Calculated properties

p(2×1)-O/Mo(110) (0.5 ML, threefold hollow), surface Mo atom (bonded to 2 O and 10 Mo, and to C of the adsorbate; 1.1 Å below the adsorbate-free surface's top heavy atom) beside reacted AlMe2(OiPr) (split into C4H10AlO (on Mo and O) and CH3 (on Mo)), adsorbed at an areal density of 0.89/nm²; PBEsol ΔSCF on r2SCAN+rVV10 geometries (remark: its lab check passed, but had no case like this; other products may be lower); Mo 3d5/2 BE (vs. E_F, one-point calibration to experiment): 228.30 eV; Mo 3d5/2 core-level shift with respect to the substrate line: 0.41 eV